Relaxed structures from a DFT study of a Ga dangling bond (backed by three N) near the interface of SiO2 on the polar faces of GaN

They can include metastable forms and reference structures, such as a clean host or a free molecule. Learned potentials proposed many of the starting structures, and made any amorphous part.

A reaction's end (Ga79H6N75O73Si33), relaxed in r2SCAN:
266
Lattice="11.4786 0 0 -0.4415 11.4701 0 0.483 -0.349 25.1699" pbc="T T T"
N 2.303 8.852 0.431
N 8.459 7.205 0.506
N 4.593 11.117 0.6
N 9.38 4.185 0.696
N 6.249 4.884 0.741
N 3.222 5.736 0.713
N 0.117 6.484 0.712
N 5.411 8.014 0.683
N 1.888 0.465 0.841
N 1.009 3.471 0.844
N 10.709 9.566 0.821
N 7.721 10.357 0.839
N 10.314 1.191 0.902
N 7.196 1.928 0.893
N 4.109 2.725 0.962
Ga 4.072 9.35 1.214
Ga 3.718 0.886 1.347
Ga 8.014 5.435 1.265
Ga 1.879 7.066 1.261
Ga 10.253 7.738 1.251
Ga 7.198 8.551 1.322
Ga 1.029 10.092 1.313
Ga 6.758 0.116 1.383
Ga 8.976 2.434 1.434
Ga 2.762 3.999 1.433
Ga 11.121 4.742 1.358
Ga 4.997 6.205 1.368
Ga 0.563 1.706 1.497
Ga 5.879 3.189 1.521
Ga 9.454 10.891 1.491
N 1.897 7.047 3.245
N 10.249 7.776 3.24
N 4.09 9.318 3.215
N 6.751 0.12 3.342
N 3.677 0.89 3.328
N 11.145 4.723 3.316
N 8.058 5.496 3.253
N 4.985 6.256 3.309
N 7.189 8.536 3.275
N 1.02 10.071 3.276
N 0.582 1.678 3.417
N 8.95 2.437 3.386
N 5.867 3.191 3.434
N 2.765 3.978 3.366
N 9.417 10.845 3.414
Ga 3.215 5.771 3.944
Ga 0.118 6.523 3.901
Ga 8.505 7.261 3.934
Ga 5.412 8.05 3.919
Ga 2.347 8.816 3.926
Ga 10.741 9.54 3.943
Ga 1.911 0.376 3.962
Ga 10.287 1.17 4.022
Ga 7.189 1.9 4.007
Ga 4.082 2.679 3.999
Ga 0.998 3.474 3.994
Ga 9.374 4.24 3.961
Ga 6.314 4.997 3.978
Ga 7.634 10.315 3.968
Ga 4.542 11.079 3.957
N 1.895 0.376 5.917
N 7.174 1.91 5.943
N 4.077 2.688 5.949
N 0.997 3.458 5.926
N 9.371 4.24 5.912
N 6.304 4.998 5.925
N 3.229 5.758 5.891
N 0.127 6.517 5.874
N 8.505 7.272 5.897
N 5.425 8.045 5.892
N 2.35 8.824 5.889
N 10.748 9.552 5.897
N 7.635 10.318 5.924
N 4.545 11.085 5.921
N 10.286 1.158 5.968
Ga 8.939 2.447 6.537
Ga 11.148 4.727 6.529
Ga 1.906 7.033 6.501
Ga 10.271 7.785 6.534
Ga 9.415 10.813 6.544
Ga 6.755 0.123 6.567
Ga 3.652 0.887 6.554
Ga 0.595 1.667 6.564
Ga 5.858 3.211 6.554
Ga 2.75 3.99 6.554
Ga 8.054 5.504 6.59
Ga 4.984 6.267 6.569
Ga 7.188 8.541 6.568
Ga 4.112 9.305 6.57
Ga 1.016 10.075 6.572
N 1.931 7.036 8.43
N 6.766 0.128 8.524
N 3.645 0.892 8.506
N 0.608 1.659 8.522
N 8.923 2.444 8.465
N 5.846 3.218 8.502
N 2.72 4.001 8.495
N 11.142 4.706 8.473
N 4.99 6.263 8.534
N 10.264 7.788 8.489
N 7.199 8.547 8.534
N 4.129 9.305 8.545
N 9.436 10.801 8.495
N 8.034 5.499 8.555
N 1.018 10.082 8.551
Ga 10.27 1.163 9.016
Ga 0.161 6.511 8.999
Ga 7.166 1.938 9.131
Ga 4.051 2.719 9.063
Ga 9.374 4.21 9.129
Ga 2.337 8.785 9.142
Ga 4.547 11.121 9.125
Ga 1.909 0.387 9.227
Ga 0.978 3.45 9.185
Ga 6.265 4.974 9.238
Ga 3.216 5.763 9.177
Ga 8.513 7.274 9.198
Ga 5.462 8.017 9.206
Ga 10.749 9.533 9.206
Ga 7.676 10.33 9.168
N 10.235 1.174 10.894
N 3.988 2.75 10.947
N 0.228 6.512 10.865
N 7.127 1.945 11.081
N 9.358 4.195 11.069
N 3.229 5.756 11.101
N 2.376 8.789 11.091
N 7.742 10.356 11.116
N 4.537 11.141 11.109
N 0.902 3.42 11.209
N 8.512 7.259 11.176
N 5.487 8.041 11.228
N 10.793 9.477 11.248
N 1.931 0.396 11.286
N 6.218 4.946 11.252
Ga 4.13 9.331 11.484
Ga 11.107 4.833 11.603
Ga 6.801 0.149 11.702
Ga 3.75 1.038 11.74
Ga 0.436 1.564 11.705
Ga 8.923 2.405 11.667
Ga 5.722 3.109 11.725
Ga 10.352 7.585 11.67
Ga 9.54 10.897 11.68
Ga 2.72 3.991 11.793
Ga 8.019 5.439 11.768
Ga 1.896 6.99 11.786
Ga 7.274 8.608 11.888
Ga 1.098 10.024 11.917
Ga 4.916 6.258 11.958
O 10.634 6.032 13.055
O 10.962 0.316 13.187
O 4.887 2.032 13.205
H 2.734 3.929 13.318
H 1.684 6.924 13.295
O 6.648 -0.176 13.443
O 8.939 1.98 13.431
O 8.183 5.298 13.559
O 7.412 8.926 13.683
O 1.472 9.761 13.664
O 4.804 6.364 13.784
Si 9.606 5.57 14.241
Si 9.826 0.918 14.254
Si 7.078 10.345 14.404
Si 4.965 2.414 14.808
O 8.502 11.111 14.751
O 6.064 3.629 14.867
O 3.171 8.071 14.907
Si 2.392 9.489 14.943
O 10.139 4.238 14.961
O 3.553 10.638 14.955
Si 3.939 6.663 15.118
O 3.514 2.902 15.329
O 2.825 5.477 15.323
O 9.63 6.82 15.271
O 10.586 1.67 15.467
O 5.441 1.191 15.741
O 0.984 3.496 15.677
O 6.106 10.227 15.711
Si 10.896 3.197 15.932
Si 2.498 4.012 15.928
O 7.379 5.831 16.029
Si 4.744 11.071 15.974
Si 6.783 4.304 16.158
O 1.541 9.562 16.304
Si 8.526 6.937 16.434
O 4.796 6.778 16.531
O 7.908 3.282 16.698
O 8.191 8.515 16.65
O 10.503 9.869 16.851
O 5.628 4.432 17.295
O 10.355 3.344 17.471
O 2.63 4.093 17.514
Si 0.496 9.587 17.507
Si 9.023 9.644 17.483
O 4.234 10.795 17.484
O 8.109 10.967 17.675
Si 5.276 5.925 17.848
O 9.124 6.464 17.862
Si 8.824 3.194 18.043
O 0.522 8.161 18.298
O 0.913 10.788 18.532
O 6.607 6.422 18.68
O 8.577 1.811 18.824
Si 2.75 4.856 18.914
O 4.066 5.81 18.908
Si 4.876 -0.184 19.015
Si 8.009 0.309 18.988
O 9.376 9.188 19.005
O 6.419 0.27 19.139
O 8.359 4.355 19.085
Si 8.141 5.965 19.056
O 1.46 5.794 19.191
O 3.987 1.152 19.269
Si 0.994 7.292 19.587
O 2.905 3.652 19.961
O 4.026 10.042 20
Si 1.195 -0.146 20.061
O 2.272 8.038 20.235
O 1.646 1.394 20.284
Si 3.126 2.091 20.283
O 8.146 11.069 20.333
Si 9.432 10.096 20.355
O 8.603 6.615 20.452
O 10.694 11.096 20.48
O 11.236 7.126 20.645
Si 2.873 9.369 20.935
O 1.681 10.456 21.055
Si 9.775 7.357 21.293
O 9.483 8.943 21.473
O 3.966 2.181 21.659
O 5.353 0.027 22.327
O 3.252 8.924 22.46
Si 4.838 1.467 22.797
O 9.667 6.746 22.817
O 5.737 8.953 23.401
O 4.923 4.461 23.502
O 11.067 4.583 23.535
O 1.127 7.642 23.5
O 6.055 2.229 23.563
O 9.781 2.222 23.612
O 8.368 4.409 23.626
O 2.33 5.036 23.555
O 6.978 6.556 23.649
O 1.123 1.183 23.722
O 7.793 -0.253 23.796
O 4.28 6.903 23.795
O 8.326 8.629 23.825
Si 2.295 8.696 23.771
O 9.917 10.646 23.819
Ga 5.605 10.693 23.775
O 3.703 1.03 23.942
Ga 0.765 5.893 23.92
Si 8.534 7.043 23.935
O 1.647 10.194 23.866
Si 9.795 3.761 24.041
Ga 6.608 3.997 23.96
Ga 10.859 0.887 24.097
Si 3.78 5.375 24.085
Si 5.739 7.552 24.081
Si 8.45 10.164 24.238
Si 2.315 0.274 24.25
H 7.651 1.546 25.037
H 1.502 3.069 24.991
H 11.137 9.338 24.974
H 4.67 2.4 25.116

A reaction's end (Ga79H6N75O73Si33), relaxed in HSE06:
266
Lattice="11.4786 0 0 -0.4415 11.4701 0 0.483 -0.349 25.1699" pbc="T T T"
N 2.304 8.861 0.447
N 8.459 7.217 0.514
N 4.593 11.126 0.617
N 9.38 4.196 0.708
N 3.223 5.744 0.724
N 0.119 6.492 0.727
N 5.411 8.023 0.699
N 6.247 4.891 0.752
N 10.709 9.576 0.834
N 1.89 0.472 0.856
N 10.311 1.201 0.915
N 7.195 1.937 0.908
N 1.008 3.48 0.858
N 7.719 10.364 0.857
N 4.109 2.731 0.973
Ga 4.073 9.36 1.227
Ga 8.012 5.445 1.269
Ga 1.881 7.074 1.272
Ga 10.254 7.747 1.26
Ga 7.198 8.558 1.332
Ga 1.029 10.1 1.322
Ga 6.757 0.125 1.396
Ga 3.717 0.894 1.362
Ga 8.975 2.445 1.443
Ga 2.762 4.006 1.442
Ga 11.122 4.751 1.369
Ga 4.997 6.213 1.377
Ga 0.562 1.714 1.504
Ga 5.877 3.197 1.531
Ga 9.454 10.901 1.499
N 10.248 7.784 3.248
N 4.089 9.326 3.225
N 3.675 0.899 3.339
N 11.143 4.733 3.325
N 8.056 5.505 3.259
N 4.983 6.265 3.317
N 1.896 7.056 3.253
N 7.187 8.544 3.283
N 1.019 10.078 3.284
N 6.749 0.129 3.353
N 0.58 1.686 3.423
N 8.949 2.447 3.394
N 5.865 3.2 3.443
N 2.763 3.987 3.373
N 9.415 10.854 3.421
Ga 0.117 6.531 3.906
Ga 8.504 7.269 3.938
Ga 5.411 8.058 3.925
Ga 2.346 8.824 3.933
Ga 10.74 9.549 3.948
Ga 1.908 0.384 3.968
Ga 10.285 1.179 4.026
Ga 7.188 1.909 4.012
Ga 4.08 2.688 4.005
Ga 0.996 3.483 3.999
Ga 9.371 4.25 3.965
Ga 6.313 5.006 3.982
Ga 3.213 5.779 3.95
Ga 7.633 10.323 3.973
Ga 4.541 11.087 3.964
N 1.892 0.384 5.92
N 7.171 1.919 5.947
N 0.994 3.466 5.929
N 9.368 4.249 5.915
N 6.302 5.007 5.928
N 3.225 5.767 5.895
N 0.124 6.526 5.878
N 8.502 7.28 5.901
N 5.423 8.054 5.896
N 2.348 8.832 5.894
N 10.745 9.56 5.9
N 7.633 10.326 5.927
N 4.542 11.093 5.926
N 10.283 1.167 5.971
N 4.074 2.697 5.954
Ga 8.937 2.456 6.536
Ga 11.145 4.736 6.529
Ga 1.903 7.041 6.503
Ga 10.268 7.794 6.535
Ga 9.412 10.822 6.543
Ga 6.753 0.132 6.566
Ga 3.648 0.896 6.554
Ga 0.592 1.676 6.564
Ga 5.855 3.221 6.554
Ga 2.747 3.998 6.554
Ga 8.05 5.513 6.59
Ga 4.981 6.275 6.57
Ga 7.185 8.55 6.568
Ga 4.109 9.313 6.572
Ga 1.012 10.084 6.572
N 1.925 7.044 8.43
N 6.762 0.137 8.521
N 3.64 0.9 8.505
N 0.605 1.667 8.52
N 8.919 2.453 8.462
N 5.842 3.228 8.5
N 2.716 4.01 8.494
N 11.138 4.714 8.472
N 4.986 6.271 8.532
N 10.26 7.797 8.489
N 7.195 8.555 8.532
N 4.125 9.313 8.547
N 1.013 10.091 8.548
N 9.432 10.809 8.492
N 8.029 5.509 8.553
Ga 10.266 1.172 9.008
Ga 0.156 6.519 8.997
Ga 7.162 1.947 9.125
Ga 4.047 2.727 9.057
Ga 9.369 4.22 9.124
Ga 2.33 8.794 9.137
Ga 4.544 11.132 9.119
Ga 1.905 0.394 9.222
Ga 0.973 3.459 9.181
Ga 6.261 4.984 9.236
Ga 3.212 5.771 9.172
Ga 8.509 7.282 9.194
Ga 5.459 8.024 9.201
Ga 10.746 9.542 9.203
Ga 7.672 10.34 9.161
N 10.231 1.183 10.884
N 3.985 2.758 10.94
N 0.218 6.52 10.862
N 7.122 1.956 11.072
N 9.353 4.206 11.061
N 3.224 5.765 11.096
N 2.37 8.8 11.084
N 7.739 10.368 11.108
N 4.531 11.15 11.101
N 0.893 3.429 11.202
N 6.213 4.955 11.249
N 8.506 7.27 11.172
N 5.481 8.051 11.22
N 10.789 9.485 11.243
N 1.927 0.405 11.278
Ga 4.125 9.339 11.46
Ga 11.099 4.842 11.597
Ga 6.797 0.159 11.689
Ga 3.744 1.047 11.725
Ga 0.432 1.573 11.69
Ga 8.919 2.414 11.653
Ga 5.716 3.118 11.716
Ga 10.345 7.595 11.661
Ga 9.537 10.908 11.667
Ga 2.713 3.997 11.78
Ga 8.016 5.449 11.765
Ga 1.89 6.999 11.774
Ga 7.267 8.621 11.877
Ga 1.094 10.032 11.916
Ga 4.909 6.267 11.954
O 10.623 6.041 13.05
O 10.959 0.333 13.169
O 4.873 2.055 13.2
H 2.723 3.928 13.309
H 1.67 6.937 13.288
O 6.645 -0.151 13.431
O 8.949 1.997 13.415
O 8.184 5.303 13.554
O 7.397 8.954 13.668
O 1.481 9.767 13.66
O 4.784 6.384 13.779
Si 9.826 0.933 14.237
Si 9.602 5.576 14.239
Si 7.072 10.371 14.388
O 8.499 11.129 14.726
Si 4.948 2.421 14.805
O 6.051 3.628 14.883
O 3.146 8.064 14.926
Si 2.38 9.485 14.95
O 10.141 4.251 14.963
O 3.547 10.622 14.974
Si 3.923 6.662 15.116
O 3.5 2.908 15.329
O 2.812 5.474 15.306
O 9.614 6.82 15.275
O 10.583 1.68 15.452
O 5.413 1.192 15.732
O 0.975 3.496 15.684
O 6.109 10.251 15.699
Si 10.888 3.201 15.93
Si 2.485 4.018 15.925
O 7.368 5.824 16.034
Si 4.74 11.074 15.977
Si 6.773 4.3 16.17
O 1.519 9.562 16.301
Si 8.514 6.928 16.441
O 4.781 6.76 16.53
O 7.899 3.283 16.708
O 8.183 8.503 16.67
O 10.491 9.851 16.859
O 5.623 4.428 17.308
O 10.343 3.336 17.467
O 2.617 4.119 17.508
Si 0.484 9.577 17.51
Si 9.015 9.633 17.496
O 4.253 10.797 17.492
O 8.106 10.956 17.688
Si 5.268 5.92 17.851
O 9.112 6.448 17.864
Si 8.817 3.189 18.047
O 0.527 8.153 18.303
O 0.896 10.781 18.53
O 6.6 6.414 18.683
O 8.571 1.805 18.822
Si 2.747 4.856 18.918
O 4.062 5.808 18.914
Si 4.885 -0.195 19.026
Si 8.012 0.304 18.995
O 9.377 9.188 19.015
O 8.356 4.347 19.093
Si 8.132 5.954 19.059
O 6.425 0.256 19.161
O 1.459 5.789 19.214
O 3.998 1.139 19.283
Si 0.989 7.288 19.596
O 2.909 3.638 19.944
O 4.03 10.03 20.004
Si 1.196 -0.152 20.058
O 2.265 8.034 20.242
O 1.65 1.386 20.275
Si 3.13 2.083 20.282
O 8.159 11.076 20.34
O 8.599 6.61 20.449
Si 9.435 10.096 20.362
O 10.701 11.086 20.492
O 11.227 7.129 20.648
Si 2.872 9.361 20.938
O 1.687 10.453 21.045
Si 9.764 7.356 21.292
O 9.473 8.94 21.474
O 3.957 2.182 21.663
O 5.352 0.045 22.352
O 3.245 8.921 22.462
Si 4.829 1.482 22.808
O 9.647 6.756 22.817
O 5.728 8.966 23.427
O 4.933 4.5 23.504
O 1.136 7.649 23.526
O 9.794 2.241 23.625
O 6.034 2.254 23.574
O 8.367 4.419 23.647
O 11.06 4.608 23.553
O 2.337 5.047 23.571
O 1.122 1.181 23.747
O 6.974 6.572 23.665
O 7.789 -0.243 23.826
O 4.274 6.925 23.82
O 8.318 8.642 23.84
Si 2.305 8.7 23.785
Ga 5.604 10.706 23.793
O 9.908 10.656 23.846
Ga 0.775 5.901 23.936
Si 8.527 7.057 23.944
O 1.668 10.202 23.88
O 3.698 1.046 23.955
Ga 6.606 4.011 23.969
Ga 10.856 0.897 24.11
Si 9.796 3.778 24.055
Si 3.784 5.393 24.098
Si 5.737 7.565 24.1
Si 2.319 0.28 24.268
Si 8.445 10.172 24.26
H 1.501 3.076 25.007
H 11.136 9.348 24.989
H 7.65 1.551 25.054
H 4.671 2.397 25.129

A reaction's end (Ga79H6N75O73Si33), relaxed in HSE06:
266
Lattice="11.4786 0 0 -0.4415 11.4701 0 0.483 -0.349 25.1699" pbc="T T T"
N 2.302 8.86 0.446
N 8.457 7.218 0.514
N 4.589 11.126 0.615
N 9.379 4.196 0.707
N 3.221 5.744 0.722
N 0.118 6.491 0.725
N 5.409 8.023 0.698
N 6.245 4.892 0.751
N 10.708 9.575 0.832
N 1.888 0.472 0.854
N 10.309 1.201 0.914
N 7.192 1.937 0.906
N 1.007 3.479 0.857
N 7.716 10.364 0.855
N 4.106 2.732 0.971
Ga 4.07 9.36 1.226
Ga 8.01 5.445 1.267
Ga 1.879 7.073 1.272
Ga 10.253 7.747 1.259
Ga 7.195 8.557 1.33
Ga 1.027 10.1 1.322
Ga 6.753 0.125 1.393
Ga 3.715 0.895 1.362
Ga 8.972 2.445 1.441
Ga 2.76 4.006 1.442
Ga 11.12 4.75 1.369
Ga 4.994 6.213 1.376
Ga 0.561 1.714 1.504
Ga 5.874 3.197 1.529
Ga 9.452 10.9 1.496
N 10.248 7.782 3.246
N 4.085 9.326 3.225
N 6.745 0.129 3.35
N 3.673 0.9 3.338
N 11.143 4.731 3.325
N 8.054 5.504 3.256
N 4.98 6.264 3.316
N 1.894 7.054 3.254
N 7.184 8.543 3.281
N 1.019 10.077 3.283
N 0.578 1.686 3.424
N 8.946 2.446 3.391
N 5.861 3.2 3.441
N 2.761 3.986 3.373
N 9.413 10.852 3.418
Ga 0.117 6.53 3.907
Ga 8.503 7.268 3.935
Ga 5.407 8.057 3.924
Ga 2.343 8.822 3.934
Ga 10.739 9.546 3.945
Ga 1.907 0.384 3.967
Ga 10.282 1.177 4.021
Ga 7.184 1.909 4.009
Ga 4.077 2.689 4.008
Ga 0.996 3.481 4.002
Ga 9.37 4.249 3.962
Ga 6.31 5.006 3.979
Ga 3.21 5.777 3.954
Ga 7.629 10.322 3.968
Ga 4.536 11.088 3.964
N 1.89 0.382 5.919
N 7.166 1.919 5.943
N 0.993 3.463 5.934
N 9.366 4.248 5.911
N 6.3 5.008 5.923
N 3.223 5.763 5.899
N 0.125 6.522 5.88
N 8.504 7.28 5.895
N 5.418 8.054 5.894
N 2.346 8.827 5.896
N 10.745 9.555 5.897
N 7.627 10.325 5.921
N 4.535 11.095 5.926
N 10.278 1.162 5.966
N 4.069 2.701 5.957
Ga 8.933 2.454 6.529
Ga 11.142 4.733 6.529
Ga 1.905 7.036 6.513
Ga 10.269 7.79 6.535
Ga 9.408 10.815 6.533
Ga 6.747 0.131 6.56
Ga 3.644 0.902 6.561
Ga 0.587 1.669 6.559
Ga 5.852 3.223 6.553
Ga 2.745 3.999 6.571
Ga 8.048 5.513 6.583
Ga 4.978 6.274 6.571
Ga 7.183 8.547 6.559
Ga 4.106 9.315 6.572
Ga 1.012 10.081 6.571
N 1.929 7.035 8.441
N 6.754 0.137 8.515
N 3.631 0.912 8.511
N 0.591 1.654 8.515
N 8.917 2.449 8.454
N 5.844 3.235 8.495
N 2.705 4.011 8.518
N 11.134 4.706 8.475
N 8.032 5.512 8.543
N 4.988 6.272 8.53
N 10.266 7.788 8.49
N 7.195 8.55 8.521
N 4.122 9.318 8.547
N 1.013 10.088 8.546
N 9.425 10.793 8.479
Ga 10.252 1.155 8.997
Ga 0.162 6.508 9.001
Ga 7.158 1.946 9.114
Ga 4.05 2.742 9.092
Ga 9.359 4.217 9.114
Ga 2.329 8.789 9.137
Ga 7.66 10.334 9.145
Ga 4.534 11.142 9.121
Ga 1.899 0.393 9.225
Ga 0.962 3.44 9.159
Ga 6.266 4.989 9.229
Ga 3.222 5.766 9.214
Ga 8.511 7.282 9.189
Ga 5.458 8.028 9.19
Ga 10.746 9.537 9.192
N 10.175 1.122 10.868
N 0.228 6.497 10.871
N 4.025 2.787 10.961
N 7.138 1.944 11.06
N 9.321 4.202 11.05
N 3.3 5.857 11.12
N 2.367 8.81 11.084
N 7.712 10.357 11.091
N 4.514 11.164 11.103
N 0.648 3.31 11.187
N 6.23 4.973 11.242
N 8.517 7.274 11.169
N 5.508 8.099 11.21
N 10.79 9.48 11.242
N 1.915 0.407 11.278
Ga 4.12 9.356 11.453
Ga 8.919 2.401 11.639
H 1.542 3.472 11.65
Ga 11.034 4.859 11.61
Ga 9.493 10.86 11.648
Ga 6.779 0.157 11.679
Ga 3.734 1.091 11.717
Ga 0.348 1.442 11.728
Ga 5.757 3.113 11.695
Ga 10.357 7.597 11.655
Ga 8.017 5.456 11.763
Ga 1.908 7.002 11.783
Ga 4.983 6.349 11.937
Ga 7.281 8.629 11.876
Ga 1.102 10.03 11.916
Ga 3.143 4.226 12.347
O 10.613 6.047 13.061
O 10.947 0.316 13.168
O 4.91 2.052 13.212
H 1.642 6.98 13.292
O 6.663 -0.141 13.426
O 8.976 2.021 13.411
O 8.178 5.318 13.556
O 7.43 8.972 13.665
O 1.487 9.779 13.664
O 4.818 6.409 13.777
Si 9.828 0.947 14.241
Si 9.59 5.588 14.252
Si 7.082 10.383 14.388
O 8.5 11.152 14.742
Si 4.962 2.424 14.812
O 6.06 3.634 14.903
O 3.169 8.079 14.923
O 10.129 4.264 14.979
Si 2.388 9.494 14.952
O 3.548 10.637 14.986
Si 3.95 6.68 15.115
O 3.501 2.917 15.304
O 2.838 5.486 15.28
O 9.613 6.834 15.282
O 10.607 1.693 15.442
O 0.979 3.529 15.677
O 6.114 10.256 15.693
O 5.416 1.201 15.753
Si 10.896 3.216 15.931
Si 2.497 4.034 15.907
O 7.381 5.823 16.049
Si 4.747 11.08 15.985
Si 6.783 4.3 16.19
O 1.522 9.555 16.302
O 4.796 6.765 16.535
Si 8.52 6.935 16.454
O 7.908 3.279 16.724
O 8.182 8.508 16.683
O 10.494 9.852 16.863
O 5.635 4.433 17.327
O 10.356 3.334 17.471
O 2.639 4.143 17.488
Si 0.489 9.577 17.512
Si 9.02 9.638 17.505
O 4.271 10.791 17.501
O 8.113 10.962 17.698
Si 5.28 5.928 17.861
O 9.125 6.456 17.874
Si 8.831 3.19 18.059
O 0.529 8.155 18.308
O 0.902 10.783 18.528
O 6.613 6.421 18.692
O 8.586 1.809 18.839
Si 2.758 4.863 18.909
O 4.07 5.819 18.92
Si 4.897 -0.196 19.033
Si 8.022 0.308 19.009
O 9.383 9.192 19.023
O 8.372 4.353 19.1
Si 8.145 5.959 19.068
O 6.435 0.262 19.174
O 1.467 5.79 19.209
O 4.005 1.135 19.283
Si 0.996 7.287 19.598
O 2.917 3.636 19.925
O 4.041 10.028 20.011
Si 1.204 -0.15 20.056
O 2.273 8.033 20.243
O 1.658 1.388 20.273
Si 3.137 2.084 20.277
Si 9.446 10.099 20.37
O 8.168 11.077 20.352
O 8.608 6.615 20.459
O 10.709 11.092 20.492
O 11.237 7.124 20.653
Si 2.879 9.361 20.94
O 1.694 10.453 21.041
Si 9.776 7.358 21.3
O 9.493 8.943 21.481
O 3.962 2.189 21.659
O 5.35 0.047 22.35
O 3.246 8.922 22.465
Si 4.828 1.484 22.806
O 9.654 6.758 22.824
O 5.728 8.966 23.424
O 4.932 4.5 23.502
O 1.135 7.649 23.524
O 9.79 2.241 23.623
O 6.033 2.255 23.573
O 8.366 4.42 23.645
O 11.061 4.605 23.551
O 2.337 5.048 23.568
O 1.119 1.181 23.745
O 6.974 6.573 23.663
O 7.786 -0.243 23.824
O 4.274 6.924 23.818
O 8.317 8.643 23.837
Si 2.303 8.7 23.786
Ga 5.601 10.706 23.791
O 9.905 10.658 23.844
O 3.694 1.048 23.95
Ga 0.773 5.9 23.936
Si 8.528 7.058 23.945
O 1.666 10.203 23.878
Ga 6.605 4.013 23.968
Ga 10.854 0.898 24.11
Si 9.795 3.778 24.053
Si 3.783 5.393 24.096
Si 5.737 7.566 24.099
Si 2.317 0.281 24.266
Si 8.442 10.173 24.259
H 1.5 3.075 25.006
H 11.136 9.348 24.987
H 7.647 1.552 25.052
H 4.666 2.398 25.127
